DFT results

At the LDA level, Li2AlGaC2 in P-4m2 shows an energy of mixing from LiGaC and LiAlC in the F-43m structure of 1.509 meV/atom.